Formula  System  Functional  Remark  Ga 2p XPS binding energy shift vs. the mean over Ga atoms in the defect-free film [eV]
a-InGaZnO₄ (low density, 4.75 g/cc)  Ga atom (neighbours O at 1.81, 1.82, 1.84 and 1.90 Å; nearest metal Ga at 3.08 Å), melt-quench model no. 8, without defects  r²SCAN ΔSCF  not checked against measurements; a learned potential made the glass  -0.43
glassy Ga₂O₃  Ga atom (neighbours O at 1.90, 1.92, 1.95 and 1.98 Å; H at 1.57 Å; nearest metal Ga at 2.83 Å; 1.57 Å from the defect) at interstitial H (charge -1; as H on metal; nearest metals Ga at 1.6 Å, Ga at 2.3 Å, Ga at 2.6 Å, Ga at 2.7 Å and Ga at 3.1 Å)  HSE06 ΔSCF on r²SCAN geometries  not checked against measurements; a learned potential made the glass; usually not the lowest form at this charge; includes a lasting rearrangement of the glass; without the cell's charged background, about 0.2 eV higher per unit of positive charge  -0.48